DFT results

r2SCAN+rVV10 gives non-polar orthorhombic Hf0.5Zr0.5O2 (space group Pbcn) doped with 6.25 cat.% Sn (clamped to the polar phase's (001) plane at 0% biaxial strain, in its own lowest orientation, one quasi-random Hf15Zr15Sn2O64 cell) a mean Bader charge on Sn atoms of 2.61 e, a mean Bader charge on Hf atoms of 2.74 e, a mean Bader charge on Zr atoms of 2.71 e and a mean Bader charge on O atoms of -1.36 e.